compound; space group; case; method; RPBE formation energy with respect to the mixture of competing phases [meV per atom]
Na3BiCdO5; No. 2; compare: mixture; RPBE against the same mixture; 1
Sr2Hf2Ta2O11; No. 2; compare: mixture; RPBE against the same mixture; 33
MnPO3F; No. 186; compare: mixture; RPBE against the same mixture; 33
YAlB4; No. 65; compare: mixture; RPBE against the same mixture; 13
Nb3Ni2Si; No. 227; compare: mixture; RPBE against the same mixture; 55
Ba3Er2O6; No. 167; compare: mixture; RPBE against the same mixture; 12
SrCu2GeSe4; No. 40; compare: mixture; RPBE against the same mixture; 7
RbMnFeS3; No. 20; compare: mixture; RPBE against the same mixture; -26
TmRu3B2; No. 191; compare: mixture; RPBE against the same mixture; -3
BeMnO2; No. 115; compare: mixture; RPBE against the same mixture; 36
half-Heusler YNiBi; F-43m; compare: mixture; RPBE against the same mixture; -65
TiTa4N5; No. 194; compare: mixture; RPBE against the same mixture; 54
palmierite-type Ba3Nb2O8; -; compare: mixture; RPBE against the same mixture; -49
ScCo2B2; No. 139; compare: mixture; RPBE against the same mixture; -11
LaRh3B2; No. 191; compare: mixture; RPBE against the same mixture; 21
Ba2(BO3)(NO3); Pmmn; compare: mixture; RPBE against the same mixture; 100